| compound | space group | case | theory | remark | E_surf [J/m^2] |
|---|---|---|---|---|---|
| trigonal RbGa5SnP6 | P3m1 | (0001) slab | DFT-r2SCAN | may be polar | 0.54 |
| rhombohedral BPH6 | R3 | (3-2-12) slab | r²SCAN+rVV10 | - | 0.34 |
| cubic Cs2TlAsTe3 | P213 | (111) slab | r²SCAN+rVV10 | - | 0.31 |
| orthorhombic V2BeSi3 | C2221 | (110) slab | DFT-r2SCAN | - | 2.24 |
| orthorhombic ordered Ga0.2Al0.8Sb | Imm2 | (100) slab | r²SCAN+rVV10 | - | 0.75 |
| Sm2RhAg | Fm-3m | (211) surface | DFT-r2SCAN | - | 1.08 |
| hexagonal LuBO3 | P63/m | (11-22) slab | DFT-r2SCAN | - | 1.11 |
| SrMgBiH | P4/nmm | (103) surface | DFT-r2SCAN | may be polar | 0.62 |